Computed values

Ta2PdS6 in C2/m, neutral S vacancy (site 1 of 3), 27-atom cell, from the pure elements
functional: rev-vdW-DF2
defect formation energy: 2.05 eV

ordered Si0.5Ge2.5N4 in Pm, no. 6, neutral N vacancy (site 3 of 8), 28-atom cell, from the pure elements
functional: LDA
remark: doubtful: it includes the strain energy of another functional's geometry
defect formation energy: 3.40 eV

Si2CGe in R3m, no. 160, neutral C vacancy (site 1 of 2), 32-atom cell, from the pure elements
functional: PET-OMat-S (machine-learned potential)
defect formation energy: 1.42 eV

GaSe, neutral Ga-on-Se antisite in a sheet, 36-atom cell, Ga-rich
functional: PBEsol
defect formation energy: 2.00 eV

ordered Sn0.75Ge0.25O2 in Pmmm, no. 47, neutral Sn vacancy (site 1 of 3), 24-atom cell, from the pure elements
functional: MACE-MPA-0 (machine-learned potential)
defect formation energy: 11.47 eV

AlGa2N2As in P3m1, no. 156, neutral Al-on-Ga antisite defect (4-fold site), 24-atom cell, from the pure elements
functional: PBEsol
defect formation energy: -0.71 eV

SnZnCdO4 in Imma, no. 74, neutral O vacancy (next to 2 Cd, 1 Sn and 1 Zn), 28-atom cell, from the pure elements
functional: LDA
remark: doubtful: it includes the strain energy of another functional's geometry
defect formation energy: 3.43 eV

Al2LaGe2 in P-3m1, no. 164, neutral La vacancy, under -1.5% of biaxial strain in the (0001) plane, 45-atom cell, from the pure elements
functional: PET-OMat-S (machine-learned potential)
defect formation energy: 2.73 eV

ordered In0.8Ga0.2P0.6As0.4 in Cm, no. 8, neutral native P interstitial, 30-atom cell, from the pure elements
functional: PBEsol
defect formation energy: 2.68 eV

GaNb2C in P63/mmc, no. 194, neutral H interstitial, 32-atom cell, from the pure elements
functional: SevenNet-0 (machine-learned potential)
defect formation energy: 0.56 eV

ordered Ba0.5Sr0.5TiO3 in P4mm, no. 99, neutral Ba vacancy, 40-atom cell, from the pure elements
functional: PET-OMat-S (machine-learned potential)
defect formation energy: 7.91 eV

Mo4S4Se3Te in P3m1, neutral Se-on-S antisite (site 4 of 4), 36-atom cell, from the pure elements
functional: PBE+D3(BJ)
defect formation energy: 0.44 eV